(11-20) PdCo surface in P-6m2, no. 187, 7.9 Å slab by DFT (PBEsol) => mean distance to the nearest neighbour 2.420 Å, distance between the film's outermost nuclei 6.862 Å, shortest distance between two atoms 2.305 Å
PbSnSTe in R3m by hybrid DFT (HSE06) => calculated widest gap near the Fermi level 0.688 eV, calculated gap between filled and empty levels 0.688 eV
zinc-blende AlAs in F-43m, (110) surface, 6.1 Å film by HSE06+D3(BJ) => ionization energy 5.8 eV; vs measured: AlAs (F-43m): ionisation energy 6 eV
(10-10) chromium gallium carbide MAX phase surface in P63/mmc, no. 194, 9.8 Å slab by DFT (r2SCAN) (remark: doubtful: it includes the strain energy of another functional's geometry) => surface energy 2.1 J/m2
(010) MoW3 surface in Immm, no. 71, 6.8 Å slab by DFT (PBE) => work function 4.8 eV
BaAlBO3F2 in P-62c, neutral Ba vacancy, 48-atom cell, from the pure elements by PET-OMat-S (machine-learned potential) => formation energy 10.6 eV
Ga3Bi3Al2O12 in R3 by DFT (PBEsol) => mean electron effective mass 1.75 m_e
tetradymite-type Bi2Se2Te, nanosheet, 2L by PBE+D3(BJ) => mean distance to the nearest neighbour 2.942 Å, height between the outermost atoms 16.98 Å, mean spacing of the layers 9.694 Å
calcite-type indium borate, neutral point defect Va_O, pure-element reservoirs, 40-atom supercell by DFT-LDA (remark: doubtful: it includes the strain energy of another functional's geometry) => formation energy 6.1 eV
GdY in P-6m2 by WC => calculated band gap 0.0 eV
(110) In2NP surface in Pmc21, no. 26, 16.6 Å slab by WC => calculated band gap 0.4 eV
(010) AlCo2IrTi2 surface in Amm2, no. 38, 5.6 Å slab by DFT (PBE) (remark: doubtful: it includes the strain energy of another functional's geometry) => surface energy 2.3 J/m2
Hf2GaSb3 in P-4m2, neutral Sb vacancy (9-fold site), 24-atom cell, from the pure elements by MACE-MPA-0 (machine-learned potential) => formation energy 2.7 eV
(11-20) GaBP2 surface in P3m1, no. 156, 7.0 Å slab by hybrid DFT (HSE06) => ionization energy 5.6 eV
cubic strontium fluoride by PW91 => calculated smallest direct gap 7.208 eV
platinum by AM05 => density of states within about 0.4 eV of the Fermi level 1.504 states/eV per atom